{"compound": "monoclinic HfO2(-111) hydroxylated to 2.3 terminal OH/nm² and 2.3 bridging OH/nm²", "system": "reaction O-H* + TiF4 → O-TiF3* + HF (first ligand exchange), 1.31 nm² supercell", "method": "HSE06-D3(BJ)//r²SCAN+rVV10", "remark": "not checked against measurements", "reactant Ead (negative for exothermic adsorption) [eV]": -2.97, "E(separated products) − E(separated reactants) [eV]": -2.02, "ΔE_rxn from separated reactants to products still adsorbed on the surface [eV]": -2.59, "desorption energy of the gaseous byproduct [eV]": 0.57}
{"compound": "zinc monoxide", "system": "substitutional Cu on the Zn site adjacent to Li at an interstitial site, Cs-symmetric defect, net charge 0", "method": "r²SCAN", "mean separation of the defect's lithium atom from 2 neighbouring oxygen atoms [Å]": 1.854, "net spin magnetic moment [μ_B]": 0}
{"compound": "AlP (space group F-43m) doped with Mg to 1.5×10²¹ cm⁻³ (6.25% substitution of Al)", "system": "periodically repeated neutral dopants, lattice constants fixed at the undoped r2SCAN values, no SOC", "method": "LAK on r²SCAN geometries", "remark": "not checked against measurements", "depth of the Fermi level below the VBM [eV]": 0.159, "εc − εF [eV]": 2.520}
{"compound": "cubic niobium(III) nitride", "space_group": "Fm-3m", "system": "under uniaxial compression along [110], all other stress components relaxed", "method": "r²SCAN", "remark": "in r2SCAN the structure is unstable, or nearly so, even before it's strained", "dilatation ΔV/V0 at an applied compressive strain of 0.8% [%]": -0.2, "dilatation ΔV/V0 at an applied compressive strain of 2% [%]": -0.5, "dilatation ΔV/V0 at an applied compressive strain of 4% [%]": -1.1, "dilatation ΔV/V0 at an applied compressive strain of 5% [%]": -1.3, "dilatation ΔV/V0 at an applied compressive strain of 6% [%]": -1.5, "dilatation ΔV/V0 at an applied compressive strain of 6.5% [%]": -1.4}
{"compound": "α-quartz silicon(IV) oxide", "system": "substitutional Ge on the Si site adjacent to Li at an interstitial site, charge 0, spin 1/2, about C1 symmetry, nucleus: O with 2 Si at 1.61 Å, 3.35 Å from the atom with the most spin", "method": "DD-PBE0 on HSE06 geometries", "remark": "this charge is never the stable one", "isotropic ¹⁷O HFCC [MHz]": -15.8, "uniaxial hyperfine constant b of the oxygen-17 nucleus (A∥ = a + 2b) [MHz]": -1.72, "CQ(¹⁷O) [MHz]": -5.59, "atomic spin population (Voronoi partitioning) [electrons]": 0.032}
{"compound": "0.25 ML O(fcc)/Ir(111)-(2×2)", "system": "O atom (bonded to C and Ti, and to Ir of the surface; one of 3 alike) of intact adsorbed Ti(OMe)4, surface coverage 0.98 nm⁻²", "method": "PBEsol ΔSCF on r²SCAN+rVV10 geometries", "remark": "not checked against measurements; a bond of the surface opens", "core-level O 1s binding-energy shift (relative to O bonded to C and Ti in gaseous Ti(OMe)4, after adding the adsorbate-free surface's work function) [eV]": -0.27}
{"compound": "H-terminated 4H-SiC(0001) (one H per surface Si atom)", "system": "those unreacted Si-H bonds that were held in place (7 per cell) around the step Si-H* + Hf(NMe2)4 → Si-Hf(NMe2)3* + HNMe2, cell area 1.0 nm²", "method": "finite-field PBEsol", "remark": "not checked against measurements; each bond is taken as a local mode", "total infrared stretching intensity before the reaction step, polarised perpendicular to the surface [km/mol]": 87}
{"compound": "gaseous AsFCl", "system": "name: chlorofluoroarsenic", "method": "G0W0@ωB97X-D3(BJ)//ωB97X-D3(BJ)", "remark": "not checked against measurements", "IE of occupied level 7, numbered from the top with degenerate levels merged [eV]": 15.6, "IE of occupied level 8, numbered from the top with degenerate levels merged [eV]": 15.9, "IE of occupied level 9, numbered from the top with degenerate levels merged [eV]": 16.0, "IE of occupied level 10, numbered from the top with degenerate levels merged [eV]": 19.8, "IE of occupied level 11, numbered from the top with degenerate levels merged [eV]": 20.7, "IE of occupied level 12, numbered from the top with degenerate levels merged [eV]": 25.9}
{"compound": "Mo(110) with no preadsorbed species", "system": "band of the symmetric Mo-O stretch of OH bonded to three Mo (one mode per cell) at the reacting site before the step OH* → O* + H* (earlier: OH is adsorbed alone), cell area 1.1 nm²", "method": "GGA-PBEsol", "⟨d⟩ of the stretching bonds [Å]": 2.159}
{"compound": "interstitial H in amorphous In-Ta oxide (In:Ta = 5:1)", "system": "charge -1, as a hydroxyl whose O is bonded to In at 2.13 Å, In at 2.21 Å, In at 2.34 Å, with the next O 2.11 Å from H", "method": "r²SCAN", "remark": "a learned potential made the glass; this method's wavenumbers just missed their lab check", "O-H stretching vibration wavenumber without anharmonic correction [cm-1]": 3691, "bond length d(O-H) [Å]": 0.969, "Bader charge on H [e]": 0.61}
{"compound": "aluminium nitride", "system": "substitutional Ga on the Al site adjacent to substitutional Zn on the Al site, charge +1, spin 1, about Cs symmetry, nucleus: Ga with 4 N at 1.92 to 1.98 Å, part of the defect, 4.93 Å from the atom with the most spin", "method": "DD-PBE0 on HSE06 geometries", "remark": "the isotropic part lacks core polarization", "Fermi contact term for ⁶⁹Ga [MHz]": -41.9, "⁶⁹Ga anisotropic hyperfine parameter b (A∥ = a + 2b) [MHz]": 1.34}
{"compound": "an adatom of Pt on free-standing monolayer 1T-ZrS2", "method": "r²SCAN+rVV10 + spin-orbit coupling", "remark": "at one charge the adatom has sunk in, nearly as a split interstitial; one charge is never the lowest in HSE06 (negative U); such values missed their lab check", "(1+/2+) double donor level above the valence band [eV]": -0.02, "(1+/2+) double donor level below the conduction band [eV]": 1.52, "charge-state transition energy E(+2/+1) on the absolute vacuum scale [eV]": -6.78}
{"compound": "amorphous Si2N2O", "system": "one H2O molecule, at one cell's bottleneck, in a ring of 6 Si, 4 N and 2 O atoms, centred 1.89 Å from the nearest atom of the undisturbed glass, closest contact H to O 1.29 Å, at the transition state", "method": "r²SCAN+rVV10", "remark": "a learned potential made the glass; for the intact gas, which may also react with the glass", "rigid-host harmonic ω_max of the guest [cm-1]": 2960, "rigid-host harmonic frequency ω of guest mode 2 (in descending order of frequency) [cm-1]": 2390, "3rd highest harmonic frequency from the guest-only partial Hessian [cm-1]": 1790, "4th highest guest harmonic frequency in the frozen-host approximation [cm-1]": 1210, "5th highest guest harmonic frequency in the frozen-host approximation [cm-1]": 930, "6th highest guest harmonic frequency in the frozen-host approximation [cm-1]": 760}
{"compound": "gaseous AuMe(CO)", "system": "name: carbonyl(methyl)gold", "method": "binary-encounter-Bethe (BEB) theory on G0W0 levels//ωB97X-D3(BJ)", "remark": "not checked against measurements", "electron-impact ionization rate constant (Maxwellian EEDF, Te = 2 eV) [m³/s]": 3.4e-16, "electron-impact ionization rate constant (Maxwellian EEDF, Te = 3 eV) [m³/s]": 2.8e-15, "electron-impact ionization rate constant (Maxwellian EEDF, Te = 5 eV) [m³/s]": 1.8e-14, "electron-impact ionization rate constant (Maxwellian EEDF, Te = 10 eV) [m³/s]": 8.9e-14}
{"compound": "B diffusion in bulk hcp Ru", "method": "GGA-PBEsol", "remark": "the same calculation in r2SCAN missed its lab check", "energy difference between substitutional B and the most stable state of B there [eV]": 1.00, "energy of the B interstitial relative to the lowest-energy B configuration there [eV]": 0.00}
{"compound": "gaseous AlCl2(dmp)", "system": "name: dichloro(3-dimethylaminopropyl)aluminium", "method": "binary-encounter-Bethe (BEB) theory on G0W0 levels//ωB97X-D3(BJ)", "remark": "not checked against measurements", "total EI cross section (70 eV) [Å²]": 26.1, "total EI cross section (100 eV) [Å²]": 25.1, "total EI cross section (200 eV) [Å²]": 19.5, "total EI cross section (500 eV) [Å²]": 11.3, "total EI cross section (1000 eV) [Å²]": 6.77}
{"compound": "bare (0001)-oriented rhenium surface", "system": "ordered monolayer of the amine C10H6F17N (R-NH2 → RNH2*, R = 1H,1H,2H,2H-perfluorodecyl), 3.05 × 10¹⁴ molecules/cm², 1 per cell", "method": "rev-vdW-DF2", "remark": "this kind of calculation missed its lab check; such changes were mostly too negative", "work function shift relative to the uncoated surface [eV]": -1.76}
{"compound": "O vacancy with added H and Cl near the interface of SiO2 on Si(001) (model 2)", "system": "0.8 angstroms inside the silicon from interface 1", "method": "HSE", "remark": "one site in one model; shallow levels aren't counted", "charge state stable for all Fermi levels in the Si band gap [e]": 0.00}
{"compound": "the reaction CH3NCH2* → CH3NCH* + H* on Pt(111)", "method": "rev-vdW-DF2", "remark": "this method missed its lab check", "activation energy (Ea) relative to the adsorbed reactant state [eV]": 0.63, "Ea,app (from the gas-phase reactant) [eV]": -1.00}
{"compound": "rutile magnesium difluoride", "system": "substitutional O on the F site", "method": "HSE", "remark": "the carriers may be the host's own; a charge may not be stable; the host's gap may be too narrow; not checked against measurements", "(1+/3+) transition level above the valence band [eV]": 0.32, "(1+/3+) transition level below the conduction band [eV]": 9.15}
{"compound": "MgAl2O4 spinel", "space_group": "Fd-3m", "system": "Au on Mg's site, in the growth that favours it most, with chemical potentials relative to the elements of 0 eV for Au and -5.14 eV for Mg", "method": "r²SCAN with HSE06 band edges", "remark": "not checked against measurements", "formation energy (charge +2, Fermi level at VBM) [eV]": 0.35, "formation energy (charge +1, Fermi level at VBM) [eV]": 1.49, "formation energy (charge 0, Fermi level at VBM) [eV]": 3.56, "formation energy (charge -1, Fermi level at VBM) [eV]": 7.01, "formation energy (charge -2, Fermi level at VBM) [eV]": 14.80, "ΔHf (EF = E_VBM + Eg/2) [eV]": 3.42}
{"compound": "cubic yttrium sesquioxide", "space_group": "Ia-3", "system": "substitutional N on the O site adjacent to substitutional Si on the Y site, charge +1, C1 symmetry, local vibrational mode: the 2nd highest of 5", "method": "HSE06 at r²SCAN's lattice", "remark": "its lab check passed, but had no case like this", "wave number within the harmonic approximation [cm-1]": 780}
{"compound": "amorphous InGaO_x (In/Ga = 2/1)", "system": "In atom (bonded to 5 O; 3.21 Å from the defect) at an O vacancy holding one H (charge -1; as H on metal; the missing O was bonded to 2 In and 1 Ga; nearest metals Ga at 1.9 Å, In at 2.1 Å, In at 2.3 Å, In at 3.2 Å and Ga at 3.3 Å)", "method": "HSE06 on r²SCAN geometries", "remark": "such values missed their lab check, which had only other elements; a learned potential made the glass; metals trap two of the electrons, and in HSE06 such forms are almost never as stable as charge +1", "nuclear quadrupole interaction constant C_Q(¹¹⁵In) [MHz]": -172}
{"compound": "wet-etch step in which aqueous F⁻ breaks the Zr-O bond of the ZrO2 cluster model Zr(OH)F2-OZr(OH)3", "system": "3 additional explicit waters, etchant concentration 1 mol/L, via initial coordination of the entering group to the metal", "method": "r²SCAN-D4/SMD//B3LYP-D4", "remark": "this method missed its lab check; the metal has fewer neighbors than in many solids, so may react far more easily than its film; the metal may hold too few waters; ωB97M-V's barriers on metals are below measured ones; forms with a further bridge, which can be much lower, were left out", "Gibbs energy of activation at 25 °C taken as the largest increase from the reactants or any preceding minimum [kJ/mol]": 59.7, "lg(k/s⁻¹) per bond from Eyring theory at 25 °C and c(etchant) = 1 mol/L": 2.3}
{"compound": "Ru substituting for Ni at the Σ5 (310)[001] symmetric tilt grain boundary in fluorite NiSi2", "system": "one solute atom per 0.92 nm²", "method": "r²SCAN", "remark": "not checked against measurements; the fracture surfaces are metastable; the cut leaves faces that lie above the crystal's plain ones", "Rice-Wang change in cleavage work per impurity atom (negative when embrittling), impurity at its minimum-energy site on either cleaved surface [eV]": 0.29, "change in work of separation per area, solute in the most favourable surface site on either side of the fracture [J/m²]": 0.05, "free surface segregation energy E_seg (bulk NiSi2 substitutional reference, solute in its lowest-energy site on either fracture surface, exothermic negative) [eV]": 0.33}
{"compound": "gas-phase dissociation YCl2(OtBu)⁺ → YCl(OtBu)⁺ + Cl", "method": "ωB97M-V//ωB97X-D3(BJ)", "remark": "not checked against measurements", "ΔE of dissociation at 0 K [eV]": 1.88}
{"compound": "Ge dangling bond with three Ge back-bonds in the near-interface region of Ge(001) covered by SiO2", "system": "1.1 Å into the Ge from interface 2, total charge +1, reaction: Ge-H + H in a bond of the channel → bare Ge + H2", "method": "HISS", "remark": "one path at one site in one model; not checked against measurements", "forward barrier height [eV]": 1.05}
{"compound": "aqueous cleavage of the Si-Si bond of SiH(OSiH3)2-SiH3 (a cluster model of silicon's native oxide) by HF with H3O⁺", "system": "explicit solvation by 3 extra waters, 1 molar etchant in preassociated form, associative channel", "method": "r²SCAN-D4/SMD//B3LYP-D4", "remark": "this method missed its lab check", "Gibbs energy of activation at 25 °C taken as the largest increase from the reactants or any preceding minimum [kJ/mol]": 125.6, "log10(k_Eyring/s⁻¹) per bond at 25 °C with 1 mol/L pre-associated etchant": -9.2}
{"compound": "2H-WSe2 (P63/mmc) with 12.5% of the W atoms replaced by V (2.0×10²¹ cm⁻³)", "system": "bulk layered compound, periodic impurities in the neutral charge state, lattice vectors from r2SCAN+rVV10 before doping, SOC off", "method": "LAK on r²SCAN+rVV10 geometries", "remark": "the same calculation in HSE06 missed its lab check", "m_opt,c of the pristine host under rigid-band hole doping to the same carrier concentration [mₑ]": 1.44, "optical mass m*_opt normal to c (undoped host, rigid bands, same hole concentration) [mₑ]": 0.738}
{"compound": "gas-phase loss of THF from Co(CO)2(NO)(thf)", "system": "thf: tetrahydrofuran", "method": "r²SCAN-D4//ωB97X-D3(BJ)", "remark": "not checked against measurements", "bond dissociation energy at 0 K [eV]": 0.86}
{"compound": "monoclinic gallium sesquioxide", "system": "substitutional Hf on the Ga site adjacent to a Ga monovacancy, charge -1, spin 1/2, on the Ga site with 4 O at a mean 1.84 Å and the Ga site with 4 O at a mean 1.84 Å, about Cs symmetry, nucleus: Ga with 4 O at 1.83 to 1.86 Å, 4.28 Å from the atom with the most spin", "method": "r²SCAN on HSE06 geometries", "remark": "this charge is never the stable one; the isotropic part lacks core polarization; in a test radical the isotropic part was over 25% off the all-electron value", "Fermi contact term for ⁶⁹Ga [MHz]": -6.11, "⁶⁹Ga anisotropic hyperfine parameter b (A∥ = a + 2b) [MHz]": 0.32}
{"compound": "h-boron nitride", "space_group": "P63/mmc", "system": "substitutional C on the B site adjacent to substitutional C on the N site, q = +1, S = 1/2, near-C_2v symmetry, at the experimental lattice constants", "method": "HSE", "sum of B atomic spin populations [electrons]": 0.03, "sum of C atomic spin populations [electrons]": 0.56, "sum of N atomic spin populations [electrons]": 0.41}